Within r2SCAN+D3(BJ), a sheet of Sb2S2Te [R-3m, rhombohedral] (1 ML) is found to have a theoretical band gap of 1.25 eV.

Within r2SCAN+SOC, Hf2S [P63/mmc, hexagonal] is found to have a density of states within about 0.4 eV of the Fermi level of 0.431 states/eV per atom.

a (110)-oriented PdPt5 surface [P4/mmm, tetragonal] (7.8 Å thick) was studied in r2SCAN+SOC, where its density of states within about 0.2 eV of the Fermi level equals 1.516 states/eV per atom.

Within HSE, a (10-10)-oriented Mn6Ge2P surface [P-62m, hexagonal] (16.4 Å thick) is found to have a theoretical band gap of 0.00 eV.

Within LDA, ordered Cd0.5Hg0.5Te [P21/c, monoclinic] is found to have a theoretical band gap of 0.70 eV.

Within MS-PBEl, PdMoTiHf [P4mm, tetragonal] is found to have a density of states within about 0.4 eV of the Fermi level of 0.686 states/eV per atom.

Within MACE-MPA-0 (machine-learned potential), Al2InNP2 [Imm2, orthorhombic] is found to have a bulk modulus of 100 GPa.

Within HLE16, a (010)-oriented ordered Sr0.2Ca0.8O surface [C2/m, monoclinic] (6.8 Å thick) is found to have an electron affinity of 1.34 eV.

Within MACE-MPA-0 (machine-learned potential), the (001) surface of SrPd5Bi2 [Immm] (17.2 Å film) is found to have a surface energy of 0.79 J/m².

A neutral Cd vacancy (site 3 of 5) in Cd5ZnSe5Te [Pmm2] (24-atom cell) was studied in HSE, where its theoretical widest gap near the Fermi level equals 1.800 eV and its theoretical gap between filled and empty levels equals 1.800 eV.

Within r²SCAN, a (100)-oriented CrCuSr2O3S surface [P4/nmm, tetragonal] (7.7 Å thick) is found to have a theoretical band gap of 1.33 eV.

Silicon-site antimony (9-fold site) in Rh6MgSi4 [P-6m2, hexagonal] (1 of 12 replaced) was studied in r²SCAN, where its density of states within about 0.4 eV of the Fermi level equals 0.354 states/eV per atom.

Within HSE, iron-site zinc (site 2 of 3) in CoFe3 [C2/m, monoclinic] (1 of 24 replaced) (remark: doubtful: it includes the strain energy of another functional's geometry) is found to have a substitution energy of 0.70 eV.

Within BEEF-vdW, In3Al2P2N2As [Pm] (remark: doubtful: it includes the strain energy of another functional's geometry) is found to have an energy of mixing from In3Al2N4As and In3Al2P4As in the R3m structure of 94.20 meV/atom.

Within HSE, a (110)-oriented FeNi3 surface [P4/mmm, tetragonal] (5.2 Å thick) is found to have a theoretical band gap of 0.00 eV.

FeNb4Ta [C2/m, monoclinic] was studied in HSE, where its density of states within about 0.4 eV of the Fermi level equals 0.808 states/eV per atom, its spin polarisation near the Fermi level equals -5.61 %, its largest spin moment on one atom equals 2.963 μB and its energy of mixing from Ta5Fe and Nb5Fe in the C2/m structure equals 12.46 meV/atom.

Within rev-vdW-DF2, oxygen-site phosphorus (site 1 of 2) in MoO2 [R3m, rhombohedral] (1 of 24 replaced) is found to have a substitution energy of 3.84 eV.

Within r2SCAN-L, ordered Cd0.4Hg0.4Zn0.2S [I-4m2, tetragonal] is found to have a hole mass (harmonic mean over directions) of 0.240 m_e.

pyrochlore Ti2Lu2O7 was studied in r²SCAN, where its volume equals 11.5 Å³ per atom.

Within BEEF-vdW, a neutral missing nickel atom (next to 6 Mn, 4 Ni and 2 Pt) in Ni6PtMn5 [Pmmm, orthorhombic] (pure-element reservoirs, 24-atom supercell) (remark: doubtful: it includes the strain energy of another functional's geometry) is found to have a formation energy of 1.12 eV.

a (010)-oriented Y3C surface [Immm, orthorhombic] (7.4 Å thick) was studied in GGA-PBEsol, where its work function equals 2.76 eV.

Within LDA, arsenic-site gallium in Fe2SrPAs [I4mm, tetragonal] (1 of 5 replaced) (remark: doubtful: it includes the strain energy of another functional's geometry) is found to have a substitution energy of 1.32 eV.

Within r²SCAN, Fe2Zr4As3 [Amm2, orthorhombic] is found to have a volume of 17.3 Å³ per atom.

Within HSE, the neutral nitrogen interstitial in PtTi2 [I4/mmm, tetragonal] (supercell of 27 atoms) is found to have a density of states within about 0.4 eV of the Fermi level of 0.509 states/eV per atom.

The neutral lithium interstitial in FeAsO4 [P-1, triclinic] (supercell of 36 atoms) was studied in r2SCAN+rVV10 (remark: doubtful), where its net spin moment of the cell equals 0.175 μB and its largest spin moment on one atom equals 3.949 μB.

Cu substituting for Ni (6-fold site) in Ni2AgAl3 [P3m1] (1 in 8) was studied in SCAN (remark: doubtful: it includes the strain energy of another functional's geometry), where its substitution energy equals 0.69 eV.

Al3CuY3 [P-1, triclinic] was studied in HSE, where its density of states within about 0.4 eV of the Fermi level equals 0.575 states/eV per atom.

In the lab, ZnTe (F-43m) shows a density of 5.51 g/cm³ (300 K). ZnTe [R-3m] was studied in HSE06+D3, where its lattice constant a equals 4.302 Å, its lattice constant c equals 21.20 Å, its density equals 5.660 g/cm³, its mean distance to the nearest neighbour equals 2.648 Å and its mean spacing of the layers equals 7.066 Å.

Selenium-site bismuth (site 1 of 2) in 3R-NbSe2 (1 of 32 replaced) was studied in GFN1-xTB (tight binding) (remark: doubtful: the cells may differ in a second way, such as a distortion that only some of them made, so their differences needn't come from the stated change), where its density of states within about 0.4 eV of the Fermi level equals 0.996 states/eV per atom.

A neutral missing palladium atom (site 1 of 4) in Au2Pd9Pt [P4/mmm, tetragonal] (pure-element reservoirs, 24-atom supercell) was studied in PET-OMat-S (machine-learned potential), where its formation energy equals 0.99 eV.

I substituting for S (site 1 of 2) in Ge4SSe3 [Pm] (1 in 4) was studied in HSE (remark: doubtful: it includes the strain energy of another functional's geometry), where its substitution energy equals 1.42 eV.

Within GGA-PBEsol, a (11-20)-oriented CdTlAsBr6 surface [P312, trigonal] (6.9 Å thick) is found to have a surface energy of 0.10 J/m².